Computed values

RbCsSe (space group P4/nmm) by DFT (PBEsol) -> isotropic shear modulus μ (Hill approximation) 4.63 GPa, Hill-averaged Young's modulus 12.37 GPa, C11 20.09 GPa, C12 4.71 GPa, C13 8.86 GPa
ordered In₀.₆Al₀.₄N (space group I4̄m2) by PET-OMAD-S (machine-learned potential) -> isotropic shear modulus μ (Hill approximation) 67.30 GPa, Hill-averaged Young's modulus 176.5 GPa, C11 269.1 GPa, C12 70.66 GPa, C13 130.4 GPa, C33 201.5 GPa
AgNb₂B₆ (space group P6/mmm) by PET-OMAD-S (machine-learned potential) -> isotropic shear modulus μ (Hill approximation) 122.1 GPa, Hill-averaged Young's modulus 312.6 GPa, C11 450.0 GPa, C12 130.5 GPa, C13 165.8 GPa, C33 325.9 GPa
AgMgSn (space group I4mm) by PET-MAD-S 1.6 (machine-learned potential) -> isotropic shear modulus μ (Hill approximation) 14.49 GPa, Hill-averaged Young's modulus 40.06 GPa, C11 88.14 GPa, C12 35.34 GPa, C13 48.61 GPa, C33 70.29 GPa